Calculated properties

| compound | symmetry | case | method | remark | result |
|---|---|---|---|---|---|
| reaction HCl* + O* → OH* + Cl* on Mo/Si-terminated tetragonal MoSi2(110) | - | - | rev-vdW-DF2 | the saddle has no imaginary mode on a rigid slab | Cl-H bond length in the transition state (breaking bond) 1.34 Å; r(H···O) of the newly forming bond in the transition structure 1.79 Å; net Bader charge of the adsorbate at the transition state -1.42 e; E_ZPE(TS) − E_ZPE(IS) 0.00 eV |
| OH/H-terminated Ge(100)-(2×1), one of each per dimer, with all OH groups on the same side of the dimer row | - | reaction O-H* + SiH2(NEt2)2 → O-SiH2(NEt2)* + HNEt2 (first ligand exchange), 1.28 nm² surface cell | r2SCAN+rVV10 | crowded by its periodic images | ZPE(TS) − ZPE(adsorbed state) 0.01 eV; ΔZPE of the transition state relative to the separated reactants 0.04 eV |
| α-cristobalite SiO2(101) with 4.9 single silanols per nm² | - | band of the umbrella of CH3 bonded to C (mixed with the wag of CH2 bonded to C and N; 3 modes per cell) at the reacting site after the step O-H* + Hf(NEtMe)4 → O-Hf(NEtMe)3* + HNEtMe, 1.6 nm² cell | r2SCAN+rVV10 | such values missed their lab check in r2SCAN+rVV10; the product may have lower forms | lowest harmonic frequency in the band 1372 cm-1; ω_harm (highest mode of the band) 1395 cm-1 |
| indium monoarsenide (InAs) | P63mc, hexagonal | prismatic stacking fault (PSF) on the (11-20) plane, periodic array of 1/2[1-101] faults at 30 Å intervals | HSE06 on r2SCAN geometries | not checked against measurements; the cell has little or no gap; a shift away from the gap comes only from the repetition | calculated band-gap shrinkage 0.023 eV; VBM shift relative to the perfect crystal 0.041 eV; conduction band offset relative to the perfect crystal (positive upward) 0.018 eV |